{"formula": "TaPt2S3Se3", "sg": "#156", "case": "-2.4% uniaxial strain along [1-100]", "xc": "r2SCAN+D3(BJ)", "a-axis length [Å]": 3.505, "unit cell dimension c [Å]": 17.04, "density [g/cm³]": 8.158, "average nearest-neighbor distance ⟨d_NN⟩ [Å]": 2.448, "min. Pt–1NN distance [Å]": 2.385, "d_max from Pt to its first coordination shell [Å]": 2.473}
{"formula": "RuCu8", "sg": "#139", "xc": "PET-MAD-S 1.6 (machine-learned potential)", "remark": "without LO-TO splitting", "highest phonon wavenumber at q = 0 (without LO–TO splitting) [1/cm]": 228}
{"formula": "ordered Cs0.5K0.5Li2As0.5P0.5", "sg": "#25", "case": "on the lattice of CsRbLi4AsP", "xc": "DFT-HSE06", "calculated bandgap energy [eV]": 1.21}
{"formula": "Nb2MoCo", "sg": "P4/mmm", "case": "+3.6% uniaxial strain along [001], other dimensions held", "xc": "DFT-PBEsol", "density of states N(E) averaged over approximately E_F ± 0.2 eV [states/eV per atom]": 0.885, "average electron speed at the Fermi level [10⁵ m/s]": 2.966, "spin polarization around the Fermi energy [%]": 19.42, "largest local magnetic moment (spin contribution) [Bohr magnetons]": 1.074, "strain energy E_s [meV per atom]": 17.87, "uniaxial stress (tension positive) [GPa]": 10.08}